RPBE run on W 5-atom cluster supported on TiN(111) with a complete O layer occupying the next layer of N sites, lowest-energy structure found, unreacted with the surface (remark: the same calculation in r2SCAN+rVV10 missed its lab check; an idealized termination) finished: binding energy per atom against isolated adatoms (positive if bound) = 1.28 eV, energy to detach one atom as an isolated adatom = 2.39 eV, energy per atom relative to the bulk metal = 2.85 eV, binding energy per atom against free atoms (positive if bound) = 4.81 eV
GGA-PBEsol run on Mn_4 cluster on 1L-WSe₂, lowest-energy structure found, unreacted with the surface (remark: the same calculation in r2SCAN+rVV10 missed its lab check) finished: binding energy per atom against isolated adatoms (positive if bound) = 1.14 eV, energy to detach one atom as an isolated adatom = 1.73 eV, binding energy per atom against free atoms (positive if bound) = 1.93 eV, energy to split into adsorbed clusters of 2 and 2 atoms = 2.65 eV
RPBE run on Pt_6 cluster on the clean W-terminated WC(0001) surface, lowest-energy structure found, unreacted with the surface (remark: the same calculation in r2SCAN+rVV10 missed its lab check; a larger cell may hold a lower, longer shape) finished: binding energy per atom against isolated adatoms (positive if bound) = 0.00 eV, energy to detach one atom as an isolated adatom = -0.11 eV, energy per atom relative to the bulk metal = -0.86 eV, binding energy per atom against free atoms (positive if bound) = 5.69 eV, energy to split into adsorbed clusters of 4 and 2 atoms = -0.03 eV, energy to split into adsorbed clusters of 3 and 3 atoms = -0.06 eV
HSE06+D3(BJ)//r2SCAN+rVV10 run on Co_2 on one layer of hexagonal BN (h-BN), lowest-energy structure found, unreacted with the surface (remark: the same calculation in r2SCAN+rVV10 missed its lab check) finished: binding energy per atom against isolated adatoms (positive if bound) = 0.86 eV, energy to detach one atom as an isolated adatom = 1.72 eV, binding energy per atom against free atoms (positive if bound) = 1.04 eV